Simulation summary

| Compound | Symmetry | Theory | Result |
|---|---|---|---|
| ordered ZrTe0.75Se1.25 | Pm, No. 6 | r²SCAN | mean distance from the Zr site to its 6 nearest neighbours 2.774 Å |
| RuCo3 | P-6m2, No. 187 | PET-OMat-S (machine-learned potential) | energy of formation 0.11 eV per atom |